DFT results

Q: What does r2SCAN+rVV10 give for the 180° domain wall on (11-20) in wurtzite Ga0.625Sc0.375N (the armchair inversion boundary, one random arrangement of 240 sites)?
A: The a-axis lattice parameter (single domain) is 3.319 Å and the single-domain lattice constant c is 5.172 Å.

Q: What does DFT (LDA) give for Pca2₁ Hf0.5Zr0.5O2 with 6.25% Sc on cation sites, compensated by vacancies on 1.56% of O sites ((111) growth plane, -2% biaxial strain, disorder represented by a single quasi-random Hf15Zr15Sc2O63 supercell) (remark: not checked against measurements)?
A: The lattice constant a is 5.139 Å, the b-axis lattice constant is 4.959 Å and the unit-cell edge c is 5.003 Å.

Task: estimate the DFT (r2SCAN) result for wurtzite GaN with La on 8.33% of the cation sites ((0001) film at +3% biaxial strain, one quasi-random Ga44La4N48 cell) (remark: not checked against measurements).
Answer: lattice constant a 3.354 Å and unit-cell edge c 5.168 Å

Q: What does DFT (LDA) give for rutile TiO2 with 1 Al for Ti and 1 interstitial H in 16 formula units (lowest arrangement found, stress-free, space group P1, the ideal rutile cell's axes a ≤ b) (remark: not checked against measurements; the rutile cell can't hold a distortion that may lower it)?
A: The a is 4.506 Å, the b-axis length is 4.592 Å, the cell parameter along the c axis is 2.916 Å, the unit-cell volume per formula unit (V/Z) is 30.17 Å^3 and the max. cell-angle deviation from 90° is 0.4 °.